Calculated properties

Q: What does DFT-PBEsol give for GeGa2O4 in Ama2 (under biaxial strain of +1% in the (010) plane)?
A: The lowest optical phonon at the zone centre (negative if imaginary) is 37.73 cm⁻¹, the mean electronic relative permittivity is 3.909 and the long-wavelength refractive index (mean over directions) is 1.977.

Q: What does WC give for ScPdAuZn intermetallic in F-43m?
A: The volume is 16.2 Å³ per atom.